Computed values

Crystal	Space group	Theory	Result
H4IrTi3	R32, no. 155	r²SCAN	formation energy from the elements -0.49 eV per atom
Ni3Sn2Ti2	P-4m2, no. 115	GGA-PBE	density 7.65 g/cm³; energy above the lowest-energy combination of other phases 59 meV/atom; E_coh per atom 4.89 eV per atom; DOS at the Fermi level 0.62 per eV per atom